DFT results

Crystal; Symmetry; Theory; Formation energy [eV/atom]
CrCoSi; P63/mmc; PET-OMat-S (machine-learned potential); -0.34